Computed values

r²SCAN+rVV10 run on hydroxylated α-Al2O3(0001) surface with 15.3 bridging OH groups per nm², C atom (in a molecule with no bond to the surface; bonded to 2 C and Si) of intact adsorbed SiPh(OMe)3, adsorption density 0.73 nm⁻² finished: bond length C-C = 1.40 Å, bond length C-Si = 1.84 Å, height above the adsorbate-free surface's top heavy atom = 3.2 Å